formula	symmetry	case	functional	size of cubic forces relative to harmonic forces in per cent for classical thermal motion	100 × τ_4ph⁻¹/τ_total⁻¹ for heat-carrying modes	coherence contribution to lattice thermal conductivity in percent
LaMnO6Sb	P312, No. 149	evaluated at temperature T = 600 K	r²SCAN+U	19	9	8
Ca6GeSn2	P-62m, No. 189	evaluated at temperature T = 300 K	r2SCAN	18	7	9
Ni4O5Zn	Immm, No. 71	evaluated at temperature T = 600 K	r²SCAN+U	25	16	8
B4Mn	Pnnm, No. 58	evaluated at temperature T = 600 K	r2SCAN	18	9	1
AgSSeY	P2_1, No. 4	evaluated at temperature T = 300 K	r2SCAN	22	16	12
CuMgO2	I4_1/amd, No. 141	evaluated at temperature T = 300 K	r2SCAN	17	5	4
anatase HfO2	-	evaluated at temperature T = 300 K	r2SCAN	13	8	2
O4Y2	C2/m, No. 12	evaluated at temperature T = 600 K	r2SCAN	25	7	4
Ga3NbO14Si2Sr3	P321, No. 150	evaluated at temperature T = 600 K	r2SCAN	21	25	55
IrP2	P2_1/c, No. 14	evaluated at temperature T = 300 K	r2SCAN	10	1	0.00
BaCsPS4	Pnma, No. 62	evaluated at temperature T = 300 K	r²SCAN+rVV10	19	17	20
vacancy-ordered double perovskite Cl6Cs2Te	-	evaluated at temperature T = 300 K	r²SCAN+rVV10	24	15	22
MoNTa	P4/nmm, No. 129	evaluated at temperature T = 300 K	r2SCAN	11	8	0.00
CaAl2O4	P21/c	at 600 K	r2SCAN	21	19	57
CuF2O2Sr2	I4/mmm, No. 139	evaluated at temperature T = 600 K	r2SCAN	28	13	11
BiMnO5P	P-1, No. 2	evaluated at temperature T = 600 K	r²SCAN+U	20	16	27
Ni2O6SbY	R3, No. 146	evaluated at temperature T = 300 K	r²SCAN+U	14	3	3
Al2GeTe	I-42d, No. 122	evaluated at temperature T = 600 K	r²SCAN+rVV10	25	18	2
CrS6Y3	Pnnm, No. 58	evaluated at temperature T = 600 K	r2SCAN	21	12	27
GaInO3	R-3, No. 148	evaluated at temperature T = 600 K	r2SCAN	20	9	11
Ba3F12Y2	P4/mbm, No. 127	evaluated at temperature T = 300 K	r2SCAN	19	11	41
F4LiYb	I4_1/a, No. 88	evaluated at temperature T = 600 K	r2SCAN	27	12	22
SrV2O6	Pnma	at 300 K	r2SCAN	15	7	13
La2NiO6Sn	P2_1/c, No. 14	evaluated at temperature T = 600 K	r²SCAN+U	21	10	24